DFT results

Formula	Symmetry	System	Functional	Remark	Result
monoclinic HfO2	P21/c	complex formed by a substitutional Mg impurity at the Hf site and a substitutional Y impurity at the Hf site, charge 0, spin 1/2, about C1 symmetry, nucleus: O with 3 Hf at 2.05 to 2.14 Å, 3.28 Å from the atom with the most spin	DD-PBE0 on HSE06 geometries	-	isotropic ¹⁷O hyperfine coupling a -14.7 MHz; axial ¹⁷O hyperfine coupling b (A∥ = a + 2b) -13.2 MHz; quadrupole coupling eQVzz/h of ¹⁷O 0.80 MHz; net spin on the atom (in its Voronoi cell) 0.076 electrons
baddeleyite (ZrO2)	-	substitutional Tc impurity at the Zr site, charge -1, spin 1, about C1 symmetry, nucleus: O with 3 Zr at 2.09 to 2.16 Å, 2.71 Å from the atom with the most spin	hybrid DFT (HSE06)	-	isotropic ¹⁷O hyperfine coupling a -13.1 MHz; axial ¹⁷O hyperfine coupling b (A∥ = a + 2b) -2.60 MHz; quadrupole coupling eQVzz/h of ¹⁷O 1.53 MHz; field-gradient asymmetry η 0.48; net spin on the atom (in its Voronoi cell) 0.040 electrons; net s spin on the atom (in its PAW sphere) 0.003 electrons
alpha-quartz GeO2	P3121	F on O's site next to Hf on Ge's site, charge 0, spin 1/2, about C1 symmetry, nucleus: O with 2 Ge at 1.74 to 1.75 Å, 3.37 Å from the atom with the most spin	hybrid DFT (HSE06)	this charge is never the stable one	isotropic ¹⁷O hyperfine coupling a -11.5 MHz; axial ¹⁷O hyperfine coupling b (A∥ = a + 2b) -1.06 MHz; quadrupole coupling eQVzz/h of ¹⁷O -7.21 MHz; field-gradient asymmetry η 0.69; net spin on the atom (in its Voronoi cell) 0.017 electrons; net s spin on the atom (in its PAW sphere) 0.001 electrons
rutile TiO2	P42/mnm	Ru on Ti's site, charge +1, spin 3/2, about D2h symmetry, nucleus: O with 3 Ti at 1.95 to 1.97 Å, 3.55 Å from the atom with the most spin, mean of 4 alike	hybrid DFT (HSE06)	-	isotropic ¹⁷O hyperfine coupling a -0.30 MHz; axial ¹⁷O hyperfine coupling b (A∥ = a + 2b) 0.24 MHz; quadrupole coupling eQVzz/h of ¹⁷O 1.73 MHz; field-gradient asymmetry η 0.82; net spin on the atom (in its Voronoi cell) 0.005 electrons; net p spin on the atom (in its PAW sphere) 0.004 electrons
α-Al2O3	R-3c	complex formed by a substitutional Ge impurity at the Al site and a substitutional Hf impurity at the Al site, charge +1, spin 1/2, about C3 symmetry, nucleus: O with 1 Ge at 1.83 Å and 3 Al at 1.88 to 2.05 Å, 1.83 Å from the atom with the most spin, mean of 3 alike	PBEsol on HSE06 geometries	this charge is never the stable one	isotropic ¹⁷O hyperfine coupling a -66.9 MHz; axial ¹⁷O hyperfine coupling b (A∥ = a + 2b) -10.9 MHz; quadrupole coupling eQVzz/h of ¹⁷O -3.60 MHz; net spin on the atom (in its Voronoi cell) 0.066 electrons
quartz (SiO2)	P3221	complex formed by a substitutional Sn impurity at the Si site and interstitial Cu, charge +2, spin 1/2, about C1 symmetry, nucleus: O with 2 Si at 1.65 to 1.67 Å and 1 Cu at 2.22 Å, 2.22 Å from the atom with the most spin	r2SCAN on HSE06 geometries	in a test radical the isotropic part was over 25% off the all-electron value	isotropic ¹⁷O hyperfine coupling a -24.0 MHz; axial ¹⁷O hyperfine coupling b (A∥ = a + 2b) -8.36 MHz
HfSiO4	I41/amd	complex formed by a substitutional F impurity at the O site and a substitutional P impurity at the Si site, charge +1, spin 1/2, about Cs symmetry, nucleus: O with 1 P at 1.54 Å and 2 Hf at 2.26 Å, 1.54 Å from the atom with the most spin	hybrid DFT (HSE06)	this charge is never the stable one	isotropic ¹⁷O hyperfine coupling a -56.5 MHz; axial ¹⁷O hyperfine coupling b (A∥ = a + 2b) -15.3 MHz; quadrupole coupling eQVzz/h of ¹⁷O -5.30 MHz; field-gradient asymmetry η 0.51; net spin on the atom (in its Voronoi cell) 0.084 electrons; net s spin on the atom (in its PAW sphere) 0.006 electrons
ZnO	-	complex formed by a substitutional Cu impurity at the Zn site and an O vacancy defect, charge 0, spin 1/2, about Cs symmetry, nucleus: O with 4 Zn at 1.97 to 2.01 Å, 3.12 Å from the atom with the most spin	r2SCAN on HSE06 geometries	this charge is never the stable one; in a test radical the isotropic part was over 25% off the all-electron value	isotropic ¹⁷O hyperfine coupling a -5.86 MHz; axial ¹⁷O hyperfine coupling b (A∥ = a + 2b) -2.09 MHz